{"compound": "C15 NbCr2", "space_group": "Fd-3m", "system": "chromium-site silicon (SiCr), site fraction 1/16", "method": "HSE06", "density of states within about 0.4 eV of the Fermi energy [states/eV per atom]": 0.595}